According to LDA, BaYAgS3 [Cmcm] has a mh* (harmonic average over directions) of 0.500 m₀, a shear modulus (VRH average) of 33.73 GPa, a Young's modulus E in the Hill approximation of 85.83 GPa, a ν (Hill average) of 0.273 and a vL (polycrystal) of 4.531 km s⁻¹.